DFT results

r2SCAN gives orthorhombic Zr5C4O [Immm] an orbital-resolved DOS at EF for Zr 4d (eV⁻¹ per Zr atom) of 0.29, an orbital-resolved DOS at EF for C 2p (eV⁻¹ per C atom) of 0.10 and an orbital-resolved DOS at EF for O 2p (eV⁻¹ per O atom) of 0.059. r2SCAN predicts that monoclinic La4AuC [C2/c] has an orbital-resolved DOS at EF for La 5d (eV⁻¹ per La atom) of 1.13, an orbital-resolved DOS at EF for La 4f (eV⁻¹ per La atom) of 0.10, an orbital-resolved DOS at EF for Au 5d (eV⁻¹ per Au atom) of 0.083 and an orbital-resolved DOS at EF for C 2p (eV⁻¹ per C atom) of 0.20. r2SCAN gives tetragonal MgCu4Zn2 [I4/mmm] an orbital-resolved DOS at EF for Cu 3d (eV⁻¹ per Cu atom) of 0.079 and an orbital-resolved DOS at EF for Zn 3d (eV⁻¹ per Zn atom) of 0.008. r2SCAN gives hexagonal ZrNiP [P63/mmc] an orbital-resolved DOS at EF for Zr 4d (eV⁻¹ per Zr atom) of 0.92, an orbital-resolved DOS at EF for Ni 3d (eV⁻¹ per Ni atom) of 0.56 and an orbital-resolved DOS at EF for P 3p (eV⁻¹ per P atom) of 0.092. r2SCAN predicts that Sc3NiSi2 [Pnma] has an orbital-resolved DOS at EF for Sc 3d (eV⁻¹ per Sc atom) of 0.65, an orbital-resolved DOS at EF for Ni 3d (eV⁻¹ per Ni atom) of 0.29 and an orbital-resolved DOS at EF for Si 3p (eV⁻¹ per Si atom) of 0.19. r2SCAN predicts that AgGa2 [I4/mcm] has an orbital-resolved DOS at EF for Ag 4d (eV⁻¹ per Ag atom) of 0.071, an orbital-resolved DOS at EF for Ga 4s (eV⁻¹ per Ga atom) of 0.086 and an orbital-resolved DOS at EF for Ga 4p (eV⁻¹ per Ga atom) of 0.38. r2SCAN gives monoclinic Mg3AgAu6 [P21/m] an orbital-resolved DOS at EF for Ag 4d (eV⁻¹ per Ag atom) of 0.036 and an orbital-resolved DOS at EF for Au 5d (eV⁻¹ per Au atom) of 0.057. r2SCAN predicts that C14 Ti2Ni3Si has an orbital-resolved DOS at EF for Ti 3d (eV⁻¹ per Ti atom) of 1.36, an orbital-resolved DOS at EF for Ni 3d (eV⁻¹ per Ni atom) of 0.57 and an orbital-resolved DOS at EF for Si 3p (eV⁻¹ per Si atom) of 0.24. r2SCAN gives orthorhombic IrAgB [Fdd2] an orbital-resolved DOS at EF for Ir 5d (eV⁻¹ per Ir atom) of 0.23, an orbital-resolved DOS at EF for Ag 4d (eV⁻¹ per Ag atom) of 0.034 and an orbital-resolved DOS at EF for B 2p (eV⁻¹ per B atom) of 0.12. r2SCAN predicts that Ag12InAl3 [P4/mmm] has an orbital-resolved DOS at EF for Ag 4d (eV⁻¹ per Ag atom) of 0.049, an orbital-resolved DOS at EF for In 5s (eV⁻¹ per In atom) of 0.087, an orbital-resolved DOS at EF for In 5p (eV⁻¹ per In atom) of 0.53 and an orbital-resolved DOS at EF for Al 3p (eV⁻¹ per Al atom) of 0.56. r2SCAN gives La2CoSi2 [C2/m] an orbital-resolved DOS at EF for La 5d (eV⁻¹ per La atom) of 0.35, an orbital-resolved DOS at EF for La 4f (eV⁻¹ per La atom) of 0.041, an orbital-resolved DOS at EF for Co 3d (eV⁻¹ per Co atom) of 0.47 and an orbital-resolved DOS at EF for Si 3p (eV⁻¹ per Si atom) of 0.17. r2SCAN gives Ti3AuCN [P-3m1] an orbital-resolved DOS at EF for Ti 3d (eV⁻¹ per Ti atom) of 0.43, an orbital-resolved DOS at EF for Au 5d (eV⁻¹ per Au atom) of 0.093, an orbital-resolved DOS at EF for C 2p (eV⁻¹ per C atom) of 0.037 and an orbital-resolved DOS at EF for N 2p (eV⁻¹ per N atom) of 0.048. r2SCAN+rVV10 predicts that AgTiTe3 [P21/m] has an orbital-resolved DOS at EF for Ag 4d (eV⁻¹ per Ag atom) of 0.11, an orbital-resolved DOS at EF for Ti 3d (eV⁻¹ per Ti atom) of 0.36, an orbital-resolved DOS at EF for Te 5s (eV⁻¹ per Te atom) of 0.008 and an orbital-resolved DOS at EF for Te 5p (eV⁻¹ per Te atom) of 0.39. r2SCAN gives Ti4Al5 [I4/mmm] an orbital-resolved DOS at EF for Ti 3d (eV⁻¹ per Ti atom) of 1.22 and an orbital-resolved DOS at EF for Al 3p (eV⁻¹ per Al atom) of 0.25. r2SCAN predicts that Y4GeAs3 [Pm-3m] has an orbital-resolved DOS at EF for Y 4d (eV⁻¹ per Y atom) of 0.20, an orbital-resolved DOS at EF for Ge 4s (eV⁻¹ per Ge atom) of 0.006, an orbital-resolved DOS at EF for Ge 4p (eV⁻¹ per Ge atom) of 0.87, an orbital-resolved DOS at EF for As 4s (eV⁻¹ per As atom) of 0.002 and an orbital-resolved DOS at EF for As 4p (eV⁻¹ per As atom) of 0.14. r2SCAN gives orthorhombic YRh2Zn3 [Cmcm] an orbital-resolved DOS at EF for Y 4d (eV⁻¹ per Y atom) of 0.82, an orbital-resolved DOS at EF for Rh 4d (eV⁻¹ per Rh atom) of 0.34 and an orbital-resolved DOS at EF for Zn 3d (eV⁻¹ per Zn atom) of 0.012. r2SCAN predicts that trigonal YMgGaGe2 [P3m1] has an orbital-resolved DOS at EF for Y 4d (eV⁻¹ per Y atom) of 0.25, an orbital-resolved DOS at EF for Ga 4s (eV⁻¹ per Ga atom) of 0.041, an orbital-resolved DOS at EF for Ga 4p (eV⁻¹ per Ga atom) of 0.042, an orbital-resolved DOS at EF for Ge 4s (eV⁻¹ per Ge atom) of 0.009 and an orbital-resolved DOS at EF for Ge 4p (eV⁻¹ per Ge atom) of 0.093. r2SCAN+rVV10 gives La4InBiN [Cmcm] an orbital-resolved DOS at EF for N 2p (eV⁻¹ per N atom) of 0.072. r2SCAN predicts that monoclinic LaZrFe2Ge2C [Cm] has an orbital-resolved DOS at EF for La 5d (eV⁻¹ per La atom) of 0.46, an orbital-resolved DOS at EF for La 4f (eV⁻¹ per La atom) of 0.051, an orbital-resolved DOS at EF for Zr 4d (eV⁻¹ per Zr atom) of 0.66, an orbital-resolved DOS at EF for Fe 3d (eV⁻¹ per Fe atom) of 0.51, an orbital-resolved DOS at EF for Ge 4s (eV⁻¹ per Ge atom) of 0.011 and an orbital-resolved DOS at EF for Ge 4p (eV⁻¹ per Ge atom) of 0.14. r2SCAN predicts that cubic BaAuSi [P213] has an orbital-resolved DOS at EF for Ba 5d (eV⁻¹ per Ba atom) of 0.36, an orbital-resolved DOS at EF for Au 5d (eV⁻¹ per Au atom) of 0.093 and an orbital-resolved DOS at EF for Si 3p (eV⁻¹ per Si atom) of 0.44. r2SCAN predicts that rhombohedral Li4Sc3USe8 [R-3m] has an orbital-resolved DOS at EF for Sc 3d (eV⁻¹ per Sc atom) of 0.17, an orbital-resolved DOS at EF for U 6d (eV⁻¹ per U atom) of 0.12, an orbital-resolved DOS at EF for U 5f (eV⁻¹ per U atom) of 0.54 and an orbital-resolved DOS at EF for Se 4p (eV⁻¹ per Se atom) of 0.023. r2SCAN+rVV10 gives orthorhombic YTe3 [Cmcm] an orbital-resolved DOS at EF for Y 4d (eV⁻¹ per Y atom) of 0.037, an orbital-resolved DOS at EF for Te 5s (eV⁻¹ per Te atom) of 0.017 and an orbital-resolved DOS at EF for Te 5p (eV⁻¹ per Te atom) of 0.23. r2SCAN gives tetragonal CaRh2In [P4/mmm] an orbital-resolved DOS at EF for Ca 3d (eV⁻¹ per Ca atom) of 0.096, an orbital-resolved DOS at EF for Rh 4d (eV⁻¹ per Rh atom) of 0.52, an orbital-resolved DOS at EF for In 5s (eV⁻¹ per In atom) of 0.020 and an orbital-resolved DOS at EF for In 5p (eV⁻¹ per In atom) of 0.23. r2SCAN predicts that tetragonal Ti4NbMn5 [P4/mmm] has an orbital-resolved DOS at EF for Ti 3d (eV⁻¹ per Ti atom) of 0.59, an orbital-resolved DOS at EF for Nb 4d (eV⁻¹ per Nb atom) of 0.26 and an orbital-resolved DOS at EF for Mn 3d (eV⁻¹ per Mn atom) of 0.70. r2SCAN predicts that trigonal CaBiRhO6 [P-31c] has an orbital-resolved DOS at EF for Ca 3d (eV⁻¹ per Ca atom) of 0.029, an orbital-resolved DOS at EF for Bi 6s (eV⁻¹ per Bi atom) of 0.032, an orbital-resolved DOS at EF for Bi 6p (eV⁻¹ per Bi atom) of 0.030, an orbital-resolved DOS at EF for Rh 4d (eV⁻¹ per Rh atom) of 0.89 and an orbital-resolved DOS at EF for O 2p (eV⁻¹ per O atom) of 0.17. r2SCAN gives cubic MgZrPdAg [F-43m] an orbital-resolved DOS at EF for Zr 4d (eV⁻¹ per Zr atom) of 1.78, an orbital-resolved DOS at EF for Pd 4d (eV⁻¹ per Pd atom) of 0.26 and an orbital-resolved DOS at EF for Ag 4d (eV⁻¹ per Ag atom) of 0.11. r2SCAN predicts that rhombohedral PdPt3In4 [R3] has an orbital-resolved DOS at EF for Pd 4d (eV⁻¹ per Pd atom) of 0.16, an orbital-resolved DOS at EF for Pt 5d (eV⁻¹ per Pt atom) of 0.21, an orbital-resolved DOS at EF for In 5s (eV⁻¹ per In atom) of 0.069 and an orbital-resolved DOS at EF for In 5p (eV⁻¹ per In atom) of 0.24. r2SCAN predicts that monoclinic Ag3ZnGaAl [P21/m] has an orbital-resolved DOS at EF for Ag 4d (eV⁻¹ per Ag atom) of 0.046, an orbital-resolved DOS at EF for Zn 3d (eV⁻¹ per Zn atom) of 0.006, an orbital-resolved DOS at EF for Ga 4s (eV⁻¹ per Ga atom) of 0.10, an orbital-resolved DOS at EF for Ga 4p (eV⁻¹ per Ga atom) of 0.29 and an orbital-resolved DOS at EF for Al 3p (eV⁻¹ per Al atom) of 0.29. r2SCAN gives orthorhombic CaYRh2Ga [Imm2] an orbital-resolved DOS at EF for Ca 3d (eV⁻¹ per Ca atom) of 0.18, an orbital-resolved DOS at EF for Y 4d (eV⁻¹ per Y atom) of 0.60, an orbital-resolved DOS at EF for Rh 4d (eV⁻¹ per Rh atom) of 0.33, an orbital-resolved DOS at EF for Ga 4s (eV⁻¹ per Ga atom) of 0.037 and an orbital-resolved DOS at EF for Ga 4p (eV⁻¹ per Ga atom) of 0.48. r2SCAN predicts that PdAu8Al2 [C2/m] has an orbital-resolved DOS at EF for Pd 4d (eV⁻¹ per Pd atom) of 0.38, an orbital-resolved DOS at EF for Au 5d (eV⁻¹ per Au atom) of 0.090 and an orbital-resolved DOS at EF for Al 3p (eV⁻¹ per Al atom) of 0.34. r2SCAN predicts that hexagonal Au6Zn6Ga [P6/mmm] has an orbital-resolved DOS at EF for Au 5d (eV⁻¹ per Au atom) of 0.062, an orbital-resolved DOS at EF for Zn 3d (eV⁻¹ per Zn atom) of 0.006, an orbital-resolved DOS at EF for Ga 4s (eV⁻¹ per Ga atom) of 0.13 and an orbital-resolved DOS at EF for Ga 4p (eV⁻¹ per Ga atom) of 0.42. r2SCAN gives monoclinic Pd3Pt4Cu2 [C2/m] an orbital-resolved DOS at EF for Pd 4d (eV⁻¹ per Pd atom) of 1.35, an orbital-resolved DOS at EF for Pt 5d (eV⁻¹ per Pt atom) of 1.40 and an orbital-resolved DOS at EF for Cu 3d (eV⁻¹ per Cu atom) of 0.41.